Simulation summary

reaction TiBr4* + Si* → TiBr3* + SiBr* on Si/Ti-terminated C54-TiSi2(131) (axes a < b < c) by rev-vdW-DF2 -> breaking Ti-Br bond distance at the TS 4.17 Å, Br···Si distance in the TS geometry (bond making) 2.84 Å, abs(ν$_{imag}$) at the TS, rigid slab 81 cm^-1, net Bader charge of the adsorbate at the transition state -0.75 e, E$_{ZPE}$(TS) − E$_{ZPE}$(IS) -0.01 eV